Calculated properties

Si_Se in free-standing monolayer 1T-SnSe2 by dielectric-dependent range-separated hybrid r²SCAN (remark: one charge is never the lowest in HSE06 (negative U); a charge is only barely stable; such values missed their lab check) => (-2/-1) defect level above the top of the valence band 2.52 eV, (-2/-1) defect level below the bottom of the conduction band -0.16 eV, absolute (-1/-2) transition level (vacuum level = 0) -4.53 eV
α-Ga2O3, P_O by DD-RSH-CAM (remark: the host's gap may be too wide; this method missed its lab check) => (+3/+5) defect level above the top of the valence band 3.59 eV, (+3/+5) defect level below the bottom of the conduction band 2.30 eV
ceria (CeO2), P_i by DD-RSH-CAM (remark: a lower state may be missing; r2SCAN misplaces the host's 4f levels; an unsure finite-size correction; this method missed its lab check) => (+4/+5) defect level above the top of the valence band 3.06 eV, (+4/+5) defect level below the bottom of the conduction band 2.07 eV
B-Ta2O5, Fe_Ta by DD-RSH-CAM (remark: less sure for a partly filled d or f shell; this method missed its lab check) => (-1/+1) defect level above the top of the valence band 1.54 eV, (-1/+1) defect level below the bottom of the conduction band 4.10 eV, (-2/-1) defect level above the top of the valence band 2.08 eV, (-2/-1) defect level below the bottom of the conduction band 3.56 eV, (-3/-2) defect level above the top of the valence band 4.79 eV, (-3/-2) defect level below the bottom of the conduction band 0.86 eV
ordered Hf0.5Zr0.5O2 (Pc, no. 7), N_O-N_O associate, ordered alloy, lowest-energy configuration for each charge state by DD-r²SCAN (remark: the spin is unsure; a doubtful electronic state; its two charges lie on unlike sites or axes; not checked against measurements) => (+1/+2) defect level above the top of the valence band 2.62 eV, pressure dependence of the (+2/+1) level above E_V, d(E_T − E_V)/dP -11 meV/GPa, pressure derivative of the (+2/+1) level depth below the conduction-band minimum 24 meV/GPa
Si-I, S_Si-Zn_Si associate, most stable geometry for each charge state by DD-r²SCAN => (0/+1) defect level above the top of the valence band 0.03 eV, pressure dependence of the (+1/0) level above E_V, d(E_T − E_V)/dP -6 meV/GPa, pressure derivative of the (+1/0) level depth below the conduction-band minimum -11 meV/GPa
2H-AlN, Sr_Al, total spin moment of 2 μB in the +1 charge state and 1 μB in the 0 charge state by HSE06 => (0/+1) defect level above the top of the valence band 0.73 eV, (0/+1) defect level below the bottom of the conduction band 4.86 eV
2H-MoSe2 (P63/mmc), Co on Mo's site by r²SCAN+rVV10 with HSE06 band edges (remark: less sure for a partly filled d or f shell; this method missed its lab check) => (0/+1) defect level above the top of the valence band 0.26 eV, (0/+1) defect level below the bottom of the conduction band 1.13 eV, (-1/0) defect level above the top of the valence band 0.68 eV, (-1/0) defect level below the bottom of the conduction band 0.71 eV, (-2/-1) defect level above the top of the valence band 1.07 eV, (-2/-1) defect level below the bottom of the conduction band 0.32 eV
zinc-blende GaP (F-43m, no. 216), Ga_i, N↑ − N↓ equivalent to 1 μB at q = +2 and 0 μB at q = +1, higher-lying local minimum at q = +1 by r²SCAN (remark: this method missed its lab check) => (+1/+2) defect level above the top of the valence band 0.34 eV, (+1/+2) defect level below the bottom of the conduction band 1.51 eV
InGaZnO4 (P2/m), N on O's site next to Zn on Ga's site, with its cations ordered, on the O site with 2 Ga + 2 Zn neighbours at a mean 1.99 Å, net spin 2 μB at charge 0 and 1 μB at charge -1, in a metastable form at charge -1 by HISS (remark: one charge is never the lowest (negative U); the pair isn't bound at some charges; this method missed its lab check) => (-1/0) defect level above the top of the valence band 1.76 eV, (-1/0) defect level below the bottom of the conduction band 2.28 eV
α-quartz SiO2 (P3221), vacancy of Si next to interstitial H, net spin 2 μB at charge +1 and 1 μB at charge 0 by HISS (remark: this method missed its lab check) => (0/+1) defect level above the top of the valence band 2.97 eV, (0/+1) defect level below the bottom of the conduction band 6.00 eV
tetragonal rutile SnO2, In_Sn-Nb_Sn associate, most stable geometry for each charge state by HSE06 (remark: not checked against measurements) => (0/+1) defect level above the top of the valence band 0.24 eV, pressure dependence of the (+1/0) level above E_V, d(E_T − E_V)/dP -7 meV/GPa, pressure derivative of the (+1/0) level depth below the conduction-band minimum 62 meV/GPa